CaF2 in Fm-3m, fluorite-type structure, in tension along [110], other stresses relaxed by r²SCAN → Young's modulus (at small strain) 103 GPa
dissociation of BCl$_{3}$(AsH$_{3}$) into BCl$_{2}$(AsH$_{3}$) and Cl in the gas phase by PBE0-D3(BJ)//ωB97X-D3(BJ) (remark: not checked against measurements) → bond dissociation energy at 0 K 4.51 eV
gas-phase reaction AlMe2(CH2tBu) → AlMe2 + CH2tBu by a collision-limit estimate on CCSD(T)//PBE0-D3(BJ) (remark: not checked against measurements) → log10 of an upper bound on the high-pressure rate constant in s⁻¹ (200 °C) -16.8, log10 of an upper bound on the high-pressure rate constant in s⁻¹ (300 °C) -10.4, log10 of an upper bound on the high-pressure rate constant in s⁻¹ (400 °C) -6.0
gas-phase reaction [Mg(OEt)2]2 → 2 Mg(OEt)2 by a collision-limit estimate on ωB97M(2)//PBE0-D3(BJ) (remark: not checked against measurements) → log10 of an upper bound on the high-pressure rate constant in s⁻¹ (200 °C) -11.6, log10 of an upper bound on the high-pressure rate constant in s⁻¹ (300 °C) -6.1, log10 of an upper bound on the high-pressure rate constant in s⁻¹ (400 °C) -2.2
amorphous In-Ga-Zn oxide (In:Ga:Zn = 3:1:2), In atom (bonded to 4 O; to 5 O without the defect; 3.52 Å from the defect) at an O vacancy (charge +2; the missing O was bonded to 2 In and 1 Ga; nearest metals Ga at 2.4 Å, In at 2.6 Å, Ga at 3.2 Å, In at 3.3 Å and Zn at 3.4 Å) by r²SCAN (remark: not checked against measurements; a learned potential made the glass; without the cell's charged background, about 0.2 eV higher per unit of positive charge; with the core hole its sign may differ) → initial-state In 1s binding-energy shift (relative to its element's mean in the defect-free film) 0.51 eV, initial-state In 1s binding-energy shift (relative to the same atom without the defect) 0.32 eV
two-atom system of uncharged Zr and Os in free space, lowest electronic state found, interaction energy divided by the bare nuclear Coulomb repulsion by scalar-relativistic r2SCAN (remark: not checked against measurements; r2SCAN's free Zr atom has a configuration that isn't the lowest in CCSD(T); lacks spin-orbit coupling, which matters here) → screening function (1.8 Å apart) -0.000166, screening function (2 Å apart) -0.000257
free-standing (011) slab of polar orthorhombic (Pca21) Hf$_{0.5}$Zr$_{0.5}$O$_{2}$ with 8 cation layers, polar axis: c, ordering: alternate Hf and Zr planes, adsorbate loading per face: 3 HF per 37 Å² by one-shot HSE06 on r2SCAN+rVV10 orbitals and geometries (remark: this method missed its lab check; sensitive to the arrangement of H; the k-mesh can miss a band edge) → ionisation energy (from the bulk band edge, polarization's positive face) 7.61 eV, ionisation energy (from the bulk band edge, polarization's negative face) 9.20 eV
silanol-terminated SiO$_{2}$ (α-cristobalite, (101) face) with 4.9 single ≡Si–OH sites per nm², surface O atom (bonded to H and Si, and to Hf of the adsorbate; level with the adsorbate-free surface's top heavy atom) beside the adsorbed product of the step O-H* + Hf(OEt)4 → O-Hf(OEt)3* + EtOH, 0.61 nm⁻² coverage by r2SCAN ΔSCF on r2SCAN+rVV10 geometries (remark: its lab check passed, but had no case like this; the product may have lower forms) → core-level O 1s binding energy (from the vacuum level of the adsorbate-free surface, calibrated to one measured line) 538.99 eV, core-level O 1s binding-energy shift (relative to the substrate's own line) 1.01 eV, initial-state part of the O 1s shift (relative to the substrate's own line) 0.78 eV, final-state (screening) part of the O 1s shift (relative to the substrate's own line) 0.23 eV
gaseous Mo(NtBu)Cl, name: (tert-butylimido)chloromolybdenum by ωB97M-V//ωB97X-D3(BJ) → ground-state spin multiplicity 4
NiAl in Pm-3m, W on Ni's site by GGA-PBEsol (remark: not checked against measurements) → formation energy relative to that of W's most stable site (extreme Ni-rich limit, where a native defect costs no energy) 1.43 eV, formation energy relative to that of W's most stable site (extreme Al-rich limit, where a native defect costs no energy) 0.00 eV, formation energy relative to that of W's most stable site (chemical potentials midway between their two extremes) 0.43 eV
bare W(110) slab, reaction [C5H7O2]* + HfCp2Cl2 → Cl* + [C5H7O2]Hf(C5H5)2Cl* (HfCp2Cl2 = dichlorobis(cyclopentadienyl)hafnium) at a full inhibitor layer of acetylacetone (enol) (bound by Hacac → C5H7O2* + ½ H2; 2.7 per nm²), cell footprint 1.48 nm², gas pressure set to 10 Pa by transition-state theory on r2SCAN+rVV10 (remark: not checked against measurements; an unconfirmed saddle; with estimated vibrations) → log10 of the prefactor of the reaction from the adsorbed state in s⁻¹ (250 °C) 12.0, log10 of the rate constant of the reaction from the adsorbed state in s⁻¹ (250 °C) -8.9
reaction Ti(N(CH3)2)Cp(NH)* → TiCp(NH)* + N(CH3)2* on N/Ti-terminated TiN(100) by harmonic transition-state theory on r2SCAN+rVV10//rev-vdW-DF2 (remark: the same calculation in rev-vdW-DF2 missed its lab check on barriers) → log10 of the forward rate constant in s⁻¹ (200 °C) -5.9, log10 of the forward rate constant in s⁻¹ (300 °C) -2.5, log10 of the forward rate constant in s⁻¹ (400 °C) -0.1, log10 of the backward rate constant in s⁻¹ (300 °C, per site at unit coverages) 5.6